reaction Co(EtCp)2* → Co(cyclo[C(CHCH3)CHCHCHCH])(EtCp)* + H* on Si-terminated CoSi2(111) precovered with 6.1 Co per nm², A = 1.49 nm² by RPBE//rev-vdW-DF2 -> activation barrier from the adsorbed reactant 0.53 eV, energy of the transition state relative to the gas-phase reactant 0.38 eV